DFT results

second transition state in the aqueous cleavage of the Si-Si bond of SiF3-SiH3 (a cluster model of silicon) by water (helped by H3PO4), 3 further explicit waters, etchant at 1 mol/L, associative path; at this point: Si-Si breaks and 2 H transfers by B3LYP-D4/C-PCM -> Si-Si bond distance (bond to the leaving group) 3.158 Å, imaginary frequency magnitude 177 cm⁻¹
the second transition state in the aqueous cleavage of the Si-Si bond of Si(OH)3-SiH2F (a cluster model of silicon) by water, 3 further explicit waters, in pure water, associative path; at this point: Si-Si breaks and H transfer by B3LYP-D4/C-PCM -> Si-Si bond distance (bond to the leaving group) 3.017 Å, imaginary frequency magnitude 162 cm⁻¹